{"compound": "SnF3–OSn(OH)3 + H3O⁺(aq) (Sn–O acid hydrolysis, SnO2 cluster model)", "system": "3 further explicit waters, etchant at 1 mol/L, hydrolysis", "method": "ωB97M-V/SMD//B3LYP-D4", "remark": "this method missed its lab check; includes the metal's uptake of water; the metal may hold too few waters; forms with a further bridge, which can be much lower, were left out", "free energy of the pre-reaction complex with respect to the isolated reactants at 25 °C [kJ mol⁻¹]": -154.0, "free-energy level of the transition state relative to the separated reactants, Sn-O bond scission with H transfer, 25 °C [kJ mol⁻¹]": -88.6, "Gibbs free energy of the product complex relative to the separated reactants at 25 °C [kJ mol⁻¹]": -121.1}
{"compound": "zero-bias junction of FE Hf0.5Zr0.5O2(001) (Pca2_1) with Ti-terminated TiN(111) on both sides", "system": "8 cation planes thick, ordered alloy, rock-salt TiN strained to fit the film, abrupt single-domain model, polarization counted from cubic fluorite, with 1/2 F added for each outermost cation at its top interface, at the bottom electrode", "method": "PBEsol on r2SCAN+rVV10 geometries", "remark": "the same calculation in r2SCAN+rVV10 missed its lab check; sensitive to spin; includes any change in the interface's bonding", "change in electron Schottky barrier height on polarization reversal (P away from minus toward the electrode) [eV]": 0.44}
{"compound": "NbN", "space_group": "P-6m2", "system": "Hf migration by the vacancy mechanism, on Nb's site, paired with a vacancy of Nb", "method": "optB86b-vdW on r2SCAN geometries", "remark": "not checked against measurements; activation energies built on it missed their lab check", "Em in the (001) plane [eV]": 3.08, "upper limit on the migration energy for diffusion in all three dimensions [eV]": 3.26, "E_saddle,max (solute hops) − E_min (solute–vacancy pair) [eV]": 2.64}
{"compound": "clean Ta(110)", "system": "ordered monolayer of the carboxylic acid C7HF5O2 (R-COOH → RCOO* + ½ H2, R = pentafluorophenyl), 3.72 molecules per nm², 2 per cell", "method": "r2SCAN+rVV10 on rev-vdW-DF2 geometries", "remark": "not checked against measurements; a carboxylate has bent over, and binds through its carbon too", "energy of reaction per attached molecule starting from the unfunctionalised substrate and the gas (negative if downhill) [eV]": -4.25}
{"compound": "the reaction CH4* → CH3* + H* on Rh(100)", "method": "rev-vdW-DF2", "remark": "not checked against measurements", "energy of reaction with all species adsorbed separately [eV]": -0.12}
{"compound": "one N atom on free-standing graphene with an O-substituted divacancy (4 rim atoms replaced)", "system": "where it lands", "method": "r2SCAN+rVV10", "out-of-plane distance from the sheet's midplane [Å]": 1.43, "QTAIM charge of N [e]": -0.96, "on-site magnetic moment of N within the PAW radius [Bohr magnetons]": 0.00, "minimum N(guest)–C(sheet) distance [Å]": 1.39, "maximum displacement d_max of any atom in the sheet [Å]": 0.54, "net magnetic moment [Bohr magnetons]": 0.00}
{"compound": "Sc(N(CH3)2)3 + OH → Sc(CH3NCH2)(N(CH3)2)2 + H2O (gas-phase abstraction)", "method": "r2SCAN-D4//ωB97X-D3(BJ)", "remark": "the same calculation in ωB97M-V missed its lab check on activation energies; the saddle lies below the separated products", "enthalpy of activation at 298 K (doublet pathway, from separated reactants) [kJ mol⁻¹]": -235.1}
{"compound": "α-cristobalite SiO2(101) with 4.9 single silanols per nm²", "system": "reaction O-H* + Mn(iPr-amd)2 → O-Mn(iPr-amd)* + HiPr-amd (first ligand exchange; iPr-amd = N,N'-diisopropylacetamidinato), 1.63 nm² cell", "method": "transition-state theory on HSE06-D3(BJ)//r2SCAN+rVV10", "remark": "r2SCAN+rVV10 missed its lab check on barriers; a lower path may exist; a second program differs on some of this step's energies; the products lie above the transition state", "log₁₀ of the first-order rate constant for reaction from the adsorbed state, in s⁻¹, at 100 °C": 12.0}